Computed values

With vdW-DF2, we obtain for acetone adsorbed on bare cubic TaN(100), distorted (not dissociated, surface concentration 0.65E14 cm-2) (remark: the thin slab distorts; the surface is metastable, as it has a lower form) a shortest bond from adsorbate O to surface Ta of 1.93 Å.